First-principles data

We ran DD-PBE0 on HSE06 geometries on a vacancy of O next to a vacancy of O in theta-Al2O3 (C2/m) (charge -1, spin 1/2, on the O site with 3 Al at a mean 1.83 Å and the O site with 3 Al at a mean 1.79 Å, about C1 symmetry, nucleus: Al with 6 O at 1.84 to 2.04 Å, 5.28 Å from the atom with the most spin) (remark: the isotropic part lacks core polarization) and found that its isotropic ²⁷Al hyperfine coupling a is 39.4 MHz and its axial ²⁷Al hyperfine coupling b (A∥ = a + 2b) is 0.55 MHz.
We ran HSE06 hybrid DFT on the Mg–vacancy complex (Mg_Al–V_Al) in wurtzite AlN (charge -1, spin 3/2, about Cs symmetry, nucleus: Al with 4 N at 1.83 to 1.90 Å, 3.88 Å from the atom with the most spin, mean of 2 alike) (remark: the isotropic part lacks core polarization) and found that its isotropic ²⁷Al hyperfine coupling a is -7.48 MHz and its axial ²⁷Al hyperfine coupling b (A∥ = a + 2b) is 0.41 MHz.